Simulation summary

| Formula | Space group | System | Method | Result | lab value |
|---|---|---|---|---|---|
| Ba1 Cd2 Sb2 | P3̄m1 | (011̄2) facet | r2SCAN+rVV10 | surface energy 0.58 J/m2 | - |
| Hf2N2ICl | Pmmn | (001) surface | r2SCAN+D4 | ionization potential 5.86 eV | - |
| H1 Ni1 | Fm3̄m | - | the RPA on formation and cohesion (on PBEsol's orbitals) | formation energy by the RPA 0.07 eV per atom | formation enthalpy = -4.4 kJ/mol |
| MgZnO2 | P3121 | - | r2SCAN+rVV10 | magnetic moment 0.00 μB/atom | - |